Calculations on C_O–Ti_Zr in monoclinic ZrO₂ (charge +1, spin 1/2, on the O site with 3 Zr at a mean 2.09 Å, about C1 symmetry, nucleus: Zr with 6 O at 2.04 to 2.28 Å and 1 C at 2.69 Å, 2.69 Å from the atom with the most spin) with DD-PBE0 on HSE06 geometries (remark: hardly checked against measurements for such a metal; this charge is never the stable one; the isotropic part is numerically unsure by about 3 MHz; the isotropic part lacks core polarization) yield an isotropic ⁹¹Zr hyperfine coupling a of -7.22 MHz.
With r2SCAN, we obtain for interstitial H in amorphous In-W-Zn oxide (In:W:Zn = 3:1:2) (mean over samples) (remark: a learned potential made the glass; not checked against measurements; the RPA puts such levels lower in energy; single trapped electrons weren't searched, and may be lower in hybrids) a transition level below conduction band (+1/-1, between each charge's most stable site, counting only the hydride at -1) of -0.51 eV and a transition level below conduction band (+1/-1, between each charge's most stable site) of -0.13 eV.
With r2SCAN with semicore states, we obtain for a Ga atom (bonded to 4 O at 1.83 to 1.87 Å) (the highest in coupling of 3 such) in amorphous oxide of Ga and Zn in the atomic ratio 2:1 (undefected host, quenched structure no. 6) (remark: such values missed their lab check; a learned potential made the glass) a quadrupole coupling C_Q of ⁷¹Ga of 8.5 MHz.
Calculations on S bound to the Ni vacancy in Ni₃Si (space group Pm-3m) (11 Ni and 1 Si around S, with one Si hop giving V_Si + Si_Ni) with r2SCAN+rVV10 on rescaled r2SCAN geometries (remark: not checked against measurements; the small cell strains the interstitial, raising its energy) yield a binding energy of interstitial S to the vacancy (positive if they attract, without zero-point energy) of 3.75 eV and a binding energy of interstitial S to the vacancy (positive if they attract, with zero-point energy from r2SCAN) of 3.79 eV.
Calculations on an ordered monolayer of the amine C10H6F17N (R-NH2 → RNH2*, R = 1H,1H,2H,2H-perfluorodecyl) on clean Ir(111) single-crystal surface (grafting density 3.14 molecules/nm², 2 per simulation cell) with rev-vdW-DF2 (remark: not checked against measurements; a thicker slab probably binds a little more strongly) yield a reaction energy per molecule (from the uncoated surface and the gas, negative if favourable) of -1.91 eV and a reaction energy per area (from the uncoated surface and the gas, negative if favourable) of -6.0 eV/nm².
Calculations on the reaction O-Si(OH)(OEt)2* + H2O → O-Si(OH)2(OEt)* + EtOH (co-reactant's ligand exchange; following O-H* + Si(OEt)4 → O-Si(OEt)3* + EtOH and then O-Si(OEt)3* + H2O → O-Si(OH)(OEt)2* + EtOH; the grafted Si is bonded to one O of the surface) on hydroxylated α-cristobalite SiO₂(101) (single silanols, 4.9 OH/nm²) (cell area 1.63 nm²) with r2SCAN+rVV10 yield a highest occupied level of the slab (before the step, relative to vacuum) of -7.20 eV, a lowest unoccupied level of the slab (before the step, relative to vacuum) of -1.26 eV and a change in the cell's outward dipole (at the transition state, from the surface before the step) of 0.13 e Å.
With r2SCAN+rVV10, we obtain for the band of the Si-O stretch of OH bonded to Si (2 modes per cell) at the reacting site after the step O-H* + MoO2Cl2 → O-MoO2Cl* + HCl on Si₀.₅Ge₀.₅(100) with every dimer's Si capped by OH and its Ge by H, the OH groups on alternate sides of the row (1.2 nm² surface cell) (remark: one random arrangement of the alloy; the product may have lower forms) a mean length of the stretching bonds of 1.650 Å, a Cartesian force constant between the bond's two atoms (along the bond) of 25.3 eV/Å² and a share of the named motion in the band of 71 %.
With RPBE on r2SCAN geometries, we obtain for Li substituted at the Ru position in non-crystalline Ru₅₀Zr₅₀ (averaged over sites) (remark: not checked against measurements; a learned potential made the glass) a substitution energy (against bulk Li and bulk Ru) of 0.87 eV.
With ωB97M-V/C-PCM//B3LYP-D4, we obtain for the aqueous oxidation of the Si-H bond of Si(OSiH3)2(SiH3)-H (a cluster model of silicon's native oxide) by H2O2 with F⁻ (3 further explicit waters, etchant at 1 mol/L, its parts already together, multistep oxidation) (remark: this method missed its lab check) a Gibbs energy barrier at 25 °C (largest rise from the reactants or any minimum reached first) of 85.0 kJ/mol and a log10 of the Eyring rate per bond in s⁻¹ (25 °C, 1 mol/L of preassociated etchant) of -2.1.
With PBEsol on r2SCAN geometries, we obtain for vacancy-mediated migration of zinc in NbSi₂ (space group P6₂22) (substituting for Si, as a complex with a vacant Si site) (remark: not checked against measurements) a solute-vacancy binding energy (positive if they attract) of -0.01 eV.
Calculations on a Zn atom (neighbours O at 1.95, 1.95, 2.00 and 2.10 Å; nearest metal Zn at 2.86 Å; 2.65 Å from the defect) at an O vacancy (charge +2; the missing O was bonded to 2 In and 1 Zn; nearest metals In at 2.4 Å, In at 2.4 Å, Zn at 2.7 Å, Zn at 3.0 Å and Zn at 3.4 Å) in amorphous oxide of In and Zn in the atomic ratio 1:3 with HSE06 ΔSCF on r2SCAN geometries (remark: not checked against measurements; a learned potential made the glass; without the cell's charged background, about 0.2 eV higher per unit of positive charge) yield a core-level Zn 2p binding-energy shift (relative to its element's mean in the defect-free film) of 0.17 eV.
With r2SCAN ΔSCF on r2SCAN+rVV10 geometries, we obtain for an N atom (in C6H18N3Ti; bonded to 2 C and Ti) of the adsorbed product of the step Ti(NMe2)4 → Ti(NMe2)3* + NMe2* on clean (10-10) surface of AlN (adsorbate coverage of 1.08 per nm²) (remark: not checked against measurements; the product may have lower forms) a core-level N 1s binding-energy shift (relative to N bonded to 2 C and Ti in gaseous Ti(NMe2)4) of 0.12 eV, an initial-state part of the N 1s shift (relative to N bonded to 2 C and Ti in gaseous Ti(NMe2)4) of 1.40 eV and a final-state (screening) part of the N 1s shift (relative to N bonded to 2 C and Ti in gaseous Ti(NMe2)4) of -1.28 eV.
Calculations on Si_In–v_In in CuAu-I ordered InGaAs₂ (In/Ga ordered on alternating (001) planes (real alloy mostly random), charge state -1, Cs symmetry) with RPBE at r2SCAN's lattice yield a mean distance from Si to 4 As neighbours (for the defect's Si, 64-site cell, one k-point) of 2.435 Å.
With PBEsol on rescaled r2SCAN geometries, we obtain for (0001) cleavage with Al replacing Ru atoms at the fracture plane in Ru (space group P6₃/mmc) (7.9 Al atoms/nm² (1 per 2 primitive surface cells), charge-neutral supercell, cleaved between atomic layers 2.13 Å apart) (remark: not checked against measurements; may be of another magnetic state) a change in the rigid work of separation per Al atom (from the pure crystal's) of -0.95 eV, a peak traction (in rigid separation, estimated at r2SCAN's peak opening) of 35.2 GPa and a relative change in the peak traction (from the pure crystal's, estimated at r2SCAN's peak opening) of -16.3 %.
Calculations on Mo at the coincidence interface of Ir(111) with Al-terminated α-Al2O3(0001) (one solute atom per 0.77 nm², matched at 3:1 surface cells, rotated by 30°, Al2O3 strained by -1.1% and -1.1%) with r2SCAN (remark: not checked against measurements; an idealized interface, with no sites tried inside the Al2O3; the cell's two interfaces act on each other across the thin layer) yield a segregation energy from a substitutional site in bulk Ir (negative if bound) (most stable site) of -0.37 eV.
With r2SCAN, we obtain for HfSi₂ (space group Cmcm) (C49 (axes c < a < b), relaxed uniaxial tension in the [010] direction) a strain energy (at 30% tensile strain) of 394.1 meV/atom.
With r2SCAN on HSE06 geometries, we obtain for Hf_Ga–v_Ga in β-Ga₂O₃ (charge 0, spin 1, on the Ga site with 4 O at a mean 1.84 Å and the Ga site with 4 O at a mean 1.84 Å, about C2h symmetry, nucleus: Ga with 6 O at 1.92 to 2.08 Å, 1.98 Å from the atom with the most spin, mean of 4 alike) a quadrupole coupling eQVzz/h of ⁶⁹Ga of 11.9 MHz and a net spin on the atom (in its Voronoi cell) of -0.007 electrons.
Calculations on vacancy-mediated migration of niobium in TiSi₂ (space group Cmcm) (replacing titanium, paired with a titanium vacancy, with a < c < b) with RPBE on r2SCAN geometries (remark: not checked against measurements; an upper bound; activation energies built on it missed their lab check) yield a migration barrier (along [100]) of 5.11 eV, a upper bound on the migration barrier (within the (010) plane) of 5.37 eV, a upper bound on the migration barrier (in all three dimensions) of 6.75 eV and a top of the highest hop in which the guest moves (above the lowest guest-vacancy pair) of 4.18 eV.
Calculations on the reaction In-O + H2S → In-SH + H-O of one molecule with one In-O bond in non-crystalline InGaZnO₄ (attack at the In of one InO6 unit, on a typical 2.19 Å bond whose leaving O is shared by 4 In at 108°, 112° and 139° to it) with transition-state theory on r2SCAN+rVV10 (remark: not checked against measurements; a learned potential made the glass; other bonds change too; may be several orders of magnitude too high; the search is unsure in glasses with a metal; the attacked bond doesn't fully break; no tunnelling or back reaction) yield a log10 of the rate constant in s⁻¹ (once the molecule is beside the bond, 25 °C) of 7.9 and a log10 of the rate per bond in s⁻¹ (in equilibrium with the gas at 1 bar, 25 °C) of -41.7.
With transition-state theory on r2SCAN+rVV10, we obtain for the reaction NH2* → NH* + H* (ligand's decomposition on a metal; following NH3 → NH2* + H) on unpassivated Pt(111) surface (1.07 nm² supercell) (remark: not checked against measurements; its electronic state is in doubt) a log10 of the rate constant of crossing the barrier in s⁻¹ (100 °C) of -0.8, a log10 of the rate constant of crossing the barrier in s⁻¹ (200 °C) of 2.2, a log10 of the rate constant of crossing the barrier in s⁻¹ (300 °C) of 4.1 and a log10 of the rate constant of crossing the barrier in s⁻¹ (400 °C) of 5.5.
Calculations on an O atom (bonded to 2 In and 1 Ga; 3.10 Å from the defect) at an O vacancy (charge 0; the missing O was bonded to 2 In and 2 Ga; nearest metals In at 1.9 Å, Ga at 1.9 Å, Ga at 2.4 Å, In at 2.4 Å and In at 3.6 Å) in In-Ga-Zn oxide (amorphous, 2:3:1 metal atomic ratio) with LAK on r2SCAN geometries (remark: such values missed their lab check; a learned potential made the glass) yield a quadrupole coupling C_Q of ¹⁷O of 4.71 MHz.
With RPBE//rev-vdW-DF2, we obtain for the reaction C6H6* → cyclo[CCHCHCHCHCH]* + H* on Si-terminated Mo3Si(110) precovered with 17.7 Si per nm² (1.35 nm² cell) (remark: not checked against measurements; the surface itself rearranges; the layer rearranges into a lower form than its reference; the search may have missed a lower arrangement of the layer) a reaction energy (each species adsorbed separately) of -0.37 eV.
With r2SCAN+rVV10, we obtain for the reaction HCl(g) → HCl(surface, split or whole) on HCl/GaAs(110) (8.9 molecules nm⁻² adsorbed on the clean surface) (1.35 nm² supercell) (remark: this method missed its lab check on metals; a rebuilt layer, which a real surface needn't reach) a mean reaction energy (from zero up to this coverage) of -0.95 eV and a mean reaction energy (from 6.7 per nm² up to this coverage) of -0.54 eV.
With HISS, we obtain for C_O–La_Hf in monoclinic HfO₂ (O site type: 3 × Hf at mean 2.08 Å, spin polarization 2 μB at q = +1 and 1 μB at q = 0, metastable minimum used for q = 0) (remark: it has rearranged away from the named sites; one charge is never the lowest (negative U); such values missed their lab check) a relaxation energy (charge +1, from the geometry of charge 0) of 1.36 eV, a Huang Rhys factor (charge +1, from the geometry of charge 0) of 43, an effective phonon energy (charge +1, along the +1/0 configuration coordinate) of 27 meV, a relaxation energy (charge 0, from the geometry of charge +1) of 1.16 eV, a Huang Rhys factor (charge 0, from the geometry of charge +1) of 36 and an effective phonon energy (charge 0, along the +1/0 configuration coordinate) of 27 meV.